Crystal & Symmetry & experiment & Method & Bulk modulus [GPa] \\
\hline
β-Be(OH)$_2$ & - & - & DFT-r2SCAN & 57 \\
Tl2HgSiTe4 & I-42m & - & r2SCAN+rVV10 & 28 \\
oldhamite (CaS) & - & bulk modulus = 56.7 GPa (oldhamite, XRD under pressure) & DFT-r2SCAN & 61 \\
SrIr$_4$Si$_3$ & #123 & - & DFT-r2SCAN & 138 \\
K$_2$SiN$_2$ & #122 & - & DFT-r2SCAN & 119 \\
Zr$_2$TiN & #71 & - & DFT-r2SCAN & 148 \\
MgCo$_2$Mn$_2$O$_8$ & #44 & - & r2SCAN+U & 160 \\
ScAlO3 perovskite & Pnma & bulk modulus = 232 GPa (orthorhombic perovskite, 298 K) & DFT-r2SCAN & 228 \\
Hf$_4$Co$_2$In$_4$Sn & #10 & - & DFT-r2SCAN & 106 \\
Li$_2$ZnSnS$_4$ & #7 & - & DFT-r2SCAN & 42 \\
NaCa$_2$ & #129 & - & DFT-r2SCAN & 13 \\
Mg$_2$WO$_5$ & #63 & - & DFT-r2SCAN & 133 \\